Computed values

Crystal & Case & Functional & Remark & Result \\
\hline
a-SiO$_{2}$ with a surface OH coverage of 4.1 per nm² & reaction [C4H12NSi]* + Ru(dmbd)(CO)3 → [C4H12NSi]Ru(dmbd)(CO)2* + CO (Ru(dmbd)(CO)3 = tricarbonyl(2,3-dimethylbutadiene)ruthenium) at a full inhibitor layer of bis(dimethylamino)dimethylsilane (bound by SiMe2(NMe2)2 + H* → SiC4H12N* + C2H7N; 2.1 per nm²), less one molecule per cell,, 1.45 nm² cell & r²SCAN+rVV10 & not checked against measurements; one patch of a glass that a learned potential made; the reference layer relaxed to a lower form; the slab has a lower form & reaction energy from the separated reactants to the adsorbed products 0.77 eV; ΔE$_{rxn}$ (separated reactants → separated products) 0.97 eV \\
a-HfO$_{2}$ & reaction Hf-O + H2 → Hf-H + H-O of one molecule with one Hf-O bond, at one 2.35 Å bond picked for a low transition state, with the attacked Hf bonded to 6 O, and the leaving O to 3 Hf at angles of 101° and 139° to the bond & r²SCAN+rVV10 & barely checked against measurements; a learned potential made the glass; probably about 0.2 eV too low, to judge by coupled cluster on molecules; the search is unsure in glasses with a metal & saddle-point energy (isolated molecule + pristine glass taken as zero) 0.79 eV; E$_{TS}$ − E(lowest state of the molecule beside the bond) 0.33 eV \\